With CCSD(T)//ωB97X-D3(BJ), we obtain for e + ZnCl(OH) → Cl + Zn(OH)+ + 2e (dissociative ionization, gas phase) (remark: not checked against measurements) a thermodynamic energy threshold E_thr at 0 K of 13.16 eV.
With CCSD(T)//ωB97X-D3(BJ), we obtain for the gas-phase dissociative electron attachment e⁻ + NbMe → Nb + CH3⁻ (remark: not checked against measurements) a thermodynamic energy threshold E_thr at 0 K of 2.48 eV.
With PBE0-D3(BJ)//ωB97X-D3(BJ), we obtain for the gas-phase ion-pair formation e⁻ + SiH(OMe)2 → Si(OMe)2⁺ + H⁻ + e⁻ (remark: not checked against measurements) a thermodynamic energy threshold E_thr at 0 K of 9.62 eV.
Calculations on BH(g) + e⁻ → B⁻(g) + H(g) with r2SCAN-D4//ωB97X-D3(BJ) (remark: not checked against measurements) yield a thermodynamic energy threshold E_thr at 0 K of 2.72 eV.
Calculations on the gas-phase dissociative ionization e⁻ + Ru(CO)4(NCMe) → Ru(CO)3(NCMe)⁺ + CO + 2 e⁻ (NCMe: acetonitrile) with B2GP-PLYP-D3(BJ)//ωB97X-D3(BJ) (remark: not checked against measurements) yield a thermodynamic energy threshold E_thr at 0 K of 8.07 eV.
With CCSD(T)//ωB97X-D3(BJ), we obtain for the electron-impact fragmentation of HfF(OH)3 gas into the positive ion HfF(OH)2⁺ and the negative ion OH⁻ (remark: not checked against measurements) a thermodynamic energy threshold E_thr at 0 K of 10.86 eV.
Calculations on the O⁻ + Re(NH2)⁺ ion-pair channel of gas-phase ReO(NH2) under electron impact with CCSD(T)//ωB97X-D3(BJ) (remark: not checked against measurements; some of this molecule's thresholds have a large triples correction) yield a thermodynamic energy threshold E_thr at 0 K of 12.56 eV.
With r2SCAN-D4//ωB97X-D3(BJ), we obtain for the gas-phase dissociative ionization e⁻ + Me2CO → CH3C(O)CH2⁺ (rearranged) + H + 2 e⁻ (parent molecule: acetone) a thermodynamic energy threshold E_thr at 0 K of 10.82 eV.
With ωB97M-V//ωB97X-D3(BJ), we obtain for the gas-phase ion-pair formation e⁻ + B(O)Me → BO⁻ + CH3⁺ + e⁻ (remark: not checked against measurements) a thermodynamic energy threshold E_thr at 0 K of 12.09 eV.
With ωB97M-V//ωB97X-D3(BJ), we obtain for loss of a neutral P atom on electron ionization of gaseous P(CF3) to leave CF3⁺ and 2 free electrons (remark: not checked against measurements) a thermodynamic energy threshold E_thr at 0 K of 11.64 eV.
With B2GP-PLYP-D3(BJ)//ωB97X-D3(BJ), we obtain for the gas-phase dissociative ionization e⁻ + InH3(NMe3) → InH3 + NMe3⁺ + 2 e⁻ (remark: not checked against measurements) a thermodynamic energy threshold E_thr at 0 K of 8.70 eV.
Calculations on the gas-phase ion-pair formation e⁻ + MgH(NEtMe) → MgH⁻ + NEtMe⁺ (rearranged) + e⁻ with PBE0-D3(BJ)//ωB97X-D3(BJ) (remark: not checked against measurements) yield a thermodynamic energy threshold E_thr at 0 K of 7.26 eV.
Calculations on the gas-phase ion-pair formation e⁻ + AlH3(thf) → AlH3⁻ + THF⁺ + e⁻ (thf: tetrahydrofuran) with r2SCAN-D4//ωB97X-D3(BJ) (remark: not checked against measurements) yield a thermodynamic energy threshold E_thr at 0 K of 9.44 eV.
With ωB97M-V//ωB97X-D3(BJ), we obtain for the gas-phase dissociative electron attachment e⁻ + GeMe(OMe) → GeMe⁻ + OCH3 (remark: not checked against measurements) a thermodynamic energy threshold E_thr at 0 K of 3.10 eV.
With B2GP-PLYP-D3(BJ)//ωB97X-D3(BJ), we obtain for the electron-impact fragmentation of Ti(NH2)4 gas into the positive ion Ti(NH2)3⁺ and the negative ion NH2⁻ (remark: not checked against measurements) a thermodynamic energy threshold E_thr at 0 K of 9.34 eV.
With PBE0-D3(BJ)//ωB97X-D3(BJ), we obtain for the gas-phase ion-pair formation e⁻ + SCl3 → SCl2⁺ + Cl⁻ + e⁻ (remark: not checked against measurements) a thermodynamic energy threshold E_thr at 0 K of 6.74 eV.